DFT results

Compound & Space group & System & Functional & Remark & Result \\
\hline
tetragonal tantalum monosulfide (TaS) & I4$_1$md & - & MACE-MPA-0 (machine-learned potential) & - & elastic constant C$_{44}$ 100.6 GPa; VRH Poisson's ratio 0.307; polycrystalline longitudinal sound velocity 6.013 km/s; polycrystalline shear wave velocity 3.172 km/s; Debye temperature from elastic constants 426.1 K \\
SrIr3Ga2 & P6/mmm & - & PET-OMAD-S (machine-learned potential) & - & elastic constant C$_{44}$ 82.91 GPa; VRH Poisson's ratio 0.295; polycrystalline longitudinal sound velocity 4.569 km/s; polycrystalline shear wave velocity 2.464 km/s; Debye temperature from elastic constants 316.2 K \\
hexagonal As1 C2 Ge1 Mo4 & P$\bar{6}$m2 & - & MACE-MPA-0 (machine-learned potential) & - & elastic constant C$_{44}$ 107.8 GPa; VRH Poisson's ratio 0.320; polycrystalline longitudinal sound velocity 6.352 km/s; polycrystalline shear wave velocity 3.267 km/s; Debye temperature from elastic constants 465.8 K \\
tetragonal Ge3 Mo1 W4 & I4/mcm & lattice fixed to that of Nb$_4$MoGe$_3$ & PET-MAD-S 1.6 (machine-learned potential) & - & elastic constant C$_{44}$ 41.66 GPa; VRH Poisson's ratio 0.325; polycrystalline longitudinal sound velocity 4.125 km/s; polycrystalline shear wave velocity 2.102 km/s; Debye temperature from elastic constants 276.4 K \\
tetragonal Co5 Nb3 Ti2 & P4/mmm & - & PET-OMat-S (machine-learned potential) & - & elastic constant C$_{44}$ 69.07 GPa; VRH Poisson's ratio 0.357; polycrystalline longitudinal sound velocity 5.652 km/s; polycrystalline shear wave velocity 2.665 km/s; Debye temperature from elastic constants 372.9 K \\
Na2BaSiSe4 & I-42m & - & PET-OMat-S (machine-learned potential) & - & elastic constant C$_{44}$ 10.60 GPa; VRH Poisson's ratio 0.361; polycrystalline longitudinal sound velocity 3.151 km/s; polycrystalline shear wave velocity 1.469 km/s; Debye temperature from elastic constants 160.3 K \\
tetragonal Ga1 Hg2 Na1 O4 & I$\bar{4}$2m & - & MACE-MPA-0 (machine-learned potential) & - & elastic constant C$_{44}$ 31.57 GPa; VRH Poisson's ratio 0.379; polycrystalline longitudinal sound velocity 3.604 km/s; polycrystalline shear wave velocity 1.591 km/s; Debye temperature from elastic constants 211.8 K \\
tetragonal Co1 Cu3 Sc4 & P4/mmm & - & MACE-MPA-0 (machine-learned potential) & - & elastic constant C$_{44}$ 42.74 GPa; VRH Poisson's ratio 0.287; polycrystalline longitudinal sound velocity 5.197 km/s; polycrystalline shear wave velocity 2.839 km/s; Debye temperature from elastic constants 368.2 K \\
tetragonal Au6 Bi1 Ni1 & P4/mmm & lattice fixed to that of Pd$_6$NiBi & PET-OMat-S (machine-learned potential) & - & elastic constant C$_{44}$ 46.98 GPa; VRH Poisson's ratio 0.448; polycrystalline longitudinal sound velocity 3.923 km/s; polycrystalline shear wave velocity 1.202 km/s; Debye temperature from elastic constants 161.8 K \\
hexagonal Au1 Ga1 Ni1 Sc1 & P6$_3$mc & - & PET-OMat-S (machine-learned potential) & - & elastic constant C$_{44}$ 43.63 GPa; VRH Poisson's ratio 0.335; polycrystalline longitudinal sound velocity 4.343 km/s; polycrystalline shear wave velocity 2.162 km/s; Debye temperature from elastic constants 282.8 K \\
AgZrPd2 & P63/mmc & - & EAM (force field) & - & elastic constant C$_{44}$ 21.86 GPa; VRH Poisson's ratio 0.441; polycrystalline longitudinal sound velocity 4.091 km/s; polycrystalline shear wave velocity 1.327 km/s; Debye temperature from elastic constants 170.3 K \\
tetragonal Ga3 Sc5 & P4/mmm & - & MACE-MPA-0 (machine-learned potential) & doubtful: it relaxed to a cell whose proportions differ from the given one's by over 8% & elastic constant C$_{44}$ 59.42 GPa; VRH Poisson's ratio 0.351; polycrystalline longitudinal sound velocity 4.757 km/s; polycrystalline shear wave velocity 2.282 km/s; Debye temperature from elastic constants 278.0 K \\
hexagonal As2 Ba1 Ta1 & P6$_3$/mmc & - & SevenNet-l3i5 (machine-learned potential) & - & elastic constant C$_{44}$ 44.27 GPa; VRH Poisson's ratio 0.326; polycrystalline longitudinal sound velocity 3.636 km/s; polycrystalline shear wave velocity 1.848 km/s; Debye temperature from elastic constants 209.5 K \\
rhombohedral Ga7 Pd2 Y3 & R$\bar{3}$m & - & MACE-MPA-0 (machine-learned potential) & - & elastic constant C$_{44}$ 38.53 GPa; VRH Poisson's ratio 0.278; polycrystalline longitudinal sound velocity 4.333 km/s; polycrystalline shear wave velocity 2.404 km/s; Debye temperature from elastic constants 300.6 K \\
tetragonal Al1 Cd1 Mg6 & P4/mmm & - & SevenNet-l3i5 (machine-learned potential) & - & elastic constant C$_{44}$ 7.95 GPa; VRH Poisson's ratio 0.399; polycrystalline longitudinal sound velocity 4.448 km/s; polycrystalline shear wave velocity 1.827 km/s; Debye temperature from elastic constants 221.5 K \\
rhombohedral Co1 N3 Pd1 & R3c & - & PET-OMAD-S (machine-learned potential) & - & elastic constant C$_{44}$ 126.7 GPa; VRH Poisson's ratio 0.301; polycrystalline longitudinal sound velocity 7.375 km/s; polycrystalline shear wave velocity 3.938 km/s; Debye temperature from elastic constants 622.0 K \\
trigonal As1 In6 N4 P1 & P3m1 & - & PBEsol & - & elastic constant C$_{44}$ 29.68 GPa; VRH Poisson's ratio 0.337; empirically predicted hardness H$_V$ 5.243 GPa; polycrystalline longitudinal sound velocity 4.740 km/s; polycrystalline shear wave velocity 2.349 km/s; Debye temperature from elastic constants 295.7 K \\
tetragonal Co4 Ta1 Ti3 & P4/mmm & - & SevenNet-l3i5 (machine-learned potential) & - & elastic constant C$_{44}$ 19.03 GPa; VRH Poisson's ratio 0.442; polycrystalline longitudinal sound velocity 4.833 km/s; polycrystalline shear wave velocity 1.564 km/s; Debye temperature from elastic constants 223.1 K \\
trigonal F6 Mg1 Mn1 & P312 & - & MACE-MPA-0 (machine-learned potential) & - & elastic constant C$_{44}$ 47.06 GPa; VRH Poisson's ratio 0.220; polycrystalline longitudinal sound velocity 5.541 km/s; polycrystalline shear wave velocity 3.318 km/s; Debye temperature from elastic constants 476.1 K \\
cubic Au1 Ru1 Sc2 & Fm$\bar{3}$m & - & optB86b-vdW & - & elastic constant C$_{44}$ 54.69 GPa; VRH Poisson's ratio 0.384; polycrystalline longitudinal sound velocity 4.444 km/s; polycrystalline shear wave velocity 1.928 km/s; Debye temperature from elastic constants 249.5 K \\
Sr2OsBiO6 & R-3 & - & r²SCAN & - & elastic constant C$_{44}$ 33.14 GPa; maximum local spin moment 2.146 μB; VRH Poisson's ratio 0.377; polycrystalline longitudinal sound velocity 4.940 km/s; polycrystalline shear wave velocity 2.193 km/s; Debye temperature from elastic constants 301.7 K \\
PtCo2Ni9 & P4/mmm & at 4 GPa & EAM (force field) & - & elastic constant C$_{44}$ 123.2 GPa; VRH Poisson's ratio 0.327; polycrystalline longitudinal sound velocity 5.426 km/s; polycrystalline shear wave velocity 2.751 km/s; Debye temperature from elastic constants 414.2 K \\
tetragonal Cr2 V5 Zr1 & I4/mmm & - & SevenNet-l3i5 (machine-learned potential) & - & elastic constant C$_{44}$ 21.33 GPa; VRH Poisson's ratio 0.417 \\
trigonal C2 Nb3 P2 Sc1 & P3m1 & - & MACE-MPA-0 (machine-learned potential) & - & elastic constant C$_{44}$ 133.7 GPa; VRH Poisson's ratio 0.266; polycrystalline longitudinal sound velocity 7.554 km/s; polycrystalline shear wave velocity 4.265 km/s; Debye temperature from elastic constants 586.6 K \\
tetragonal Ba2 Cd1 H6 & I4/mmm & - & SevenNet-l3i5 (machine-learned potential) & - & elastic constant C$_{44}$ 26.35 GPa; VRH Poisson's ratio 0.252; polycrystalline longitudinal sound velocity 3.735 km/s; polycrystalline shear wave velocity 2.151 km/s; Debye temperature from elastic constants 287.3 K \\
tetragonal Fe1 Ge2 Sc2 Sn4 & I4/mmm & - & r²SCAN & - & elastic constant C$_{44}$ 26.54 GPa; VRH Poisson's ratio 0.332; polycrystalline longitudinal sound velocity 4.280 km/s; polycrystalline shear wave velocity 2.148 km/s; Debye temperature from elastic constants 259.1 K \\
tetragonal Ge3 Mg4 Sr1 & P4/mmm & - & MACE-MPA-0 (machine-learned potential) & - & elastic constant C$_{44}$ 26.81 GPa; VRH Poisson's ratio 0.245; polycrystalline longitudinal sound velocity 4.821 km/s; polycrystalline shear wave velocity 2.800 km/s; Debye temperature from elastic constants 325.6 K \\
rhombohedral Co9 Ta2 W1 & R3m & - & EAM (force field) & - & elastic constant C$_{44}$ 50.74 GPa; VRH Poisson's ratio 0.395; polycrystalline longitudinal sound velocity 4.762 km/s; polycrystalline shear wave velocity 1.983 km/s; Debye temperature from elastic constants 289.9 K \\
Rb2CdPbTe4 & I-42m & - & BLYP+D3 & - & elastic constant C$_{44}$ 8.33 GPa; VRH Poisson's ratio 0.277; polycrystalline longitudinal sound velocity 2.544 km/s; polycrystalline shear wave velocity 1.414 km/s; Debye temperature from elastic constants 138.7 K \\
rhombohedral As3 B1 In4 N2 & R3m & - & PET-OMAD-S (machine-learned potential) & - & elastic constant C$_{44}$ 20.76 GPa; VRH Poisson's ratio 0.359; polycrystalline longitudinal sound velocity 4.256 km/s; polycrystalline shear wave velocity 1.994 km/s; Debye temperature from elastic constants 247.1 K \\
trigonal Al4 Fe7 Ga1 & P$\bar{3}$m1 & - & MACE-MPA-0 (machine-learned potential) & - & elastic constant C$_{44}$ 69.14 GPa; VRH Poisson's ratio 0.278; polycrystalline longitudinal sound velocity 6.287 km/s; polycrystalline shear wave velocity 3.485 km/s; Debye temperature from elastic constants 499.5 K \\
tetragonal Al2 Hf1 N4 Zn1 & I$\bar{4}$2m & - & PET-MAD-S 1.6 (machine-learned potential) & - & elastic constant C$_{44}$ 115.2 GPa; VRH Poisson's ratio 0.295; polycrystalline longitudinal sound velocity 6.844 km/s; polycrystalline shear wave velocity 3.690 km/s; Debye temperature from elastic constants 538.4 K \\